{"compound": "BaZnTiSe4", "space_group": "P4/nbm", "method": "r2SCAN+rVV10", "K0 [GPa]": 32}
{"compound": "BaNiAgP", "space_group": "P4/nmm", "method": "r²SCAN", "number of 3p electrons per phosphorus atom in filled states": 4.3, "occupied P 3p band center relative to the Fermi level [eV]": -3.91}
{"compound": "Ba7Sn3N2", "space_group": "Cmmm", "method": "r²SCAN", "color coordinate L*": 70, "CIE a*": -1, "CIE 1976 b* coordinate": -2, "C*": 2}
{"compound": "CsAg2MoCl8", "space_group": "P-1", "method": "r2SCAN+U+rVV10", "zz component of the Cs electric-field-gradient tensor in its principal axis system [×10²¹ V/m²]": -5.19, "EFG asymmetry (Cs)": 0.76, "Cs quadrupolar coupling constant CQ (absolute value) [MHz]": 0.430, "maximum cesium nuclear quadrupole resonance (NQR) frequency [MHz]": 0.087, "zz component of the Ag electric-field-gradient tensor in its principal axis system [×10²¹ V/m²]": -2.26, "EFG asymmetry (Ag)": 0.66}
{"compound": "TaMn4Pt", "space_group": "F-43m", "method": "r²SCAN", "volume per atom [Å3/atom]": 14}
{"compound": "Ba2Zn", "space_group": "I4/mmm", "method": "r2SCAN+rVV10", "Fermi-level density of states [per eV per atom]": 1.07}
{"compound": "Sc2TiPd5", "space_group": "Pbam", "method": "r²SCAN", "Ti quadrupolar coupling constant CQ (absolute value) [MHz]": 22.1, "maximum titanium nuclear quadrupole resonance (NQR) frequency [MHz]": 4.54}
{"compound": "CuGa2", "space_group": "I4/mcm", "method": "r²SCAN", "K0 [GPa]": 99}